According to GGA-PBE, GeSi2 (No. 15) has a minimum pair distance r_min (H atoms omitted) of 2.356 Å.